Simulation summary

According to DFT-PBE, Zr4TiC5 (C2/m) has a minimum interatomic distance of 2.265 angstrom. At the DFT-PBE level, ordered Hf₀.₅Ti₀.₅Si₂ (P2/c) shows a minimum interatomic distance of 2.526 angstrom.